According to r²SCAN, cubic As4Pa3 (#220) has a density of 10.4 g/cm³.